| Compound | Space group | System | Theory | Result |
|---|---|---|---|---|
| HgMoO4 | P-1, no. 2 | - | r²SCAN+U | incompressibility 65 GPa |
| K2Zn3Te4 | Ibam, no. 72 | - | r²SCAN+rVV10 | V/N 30.9 Å³/atom |
| LiSr3AlSb2Se2 | R3m, no. 160 | neutral vacant Se site, Se-rich conditions | r²SCAN+rVV10 | formation energy 5.19 eV |
| Hf2TiSi4SbSe | Amm2 | (001) surface | r2SCAN | surface energy σ 0.18 J/m2 |
| Ru5Os3PdPt | Pm, no. 6 | - | HSE06+D3 | net magnetization 0.06 μB/atom |
| Ba2(PO4)I | Pbcm, no. 57 | - | HSE06 | computed band-gap energy 5.29 eV |
| VTeO4F | P21, no. 4 | - | r²SCAN+rVV10 | net magnetization 0.00 μB/atom |
| Sr3LaAlNb4SiO14 | P21, no. 4 | - | SCAN | V/N 13.3 Å³/atom |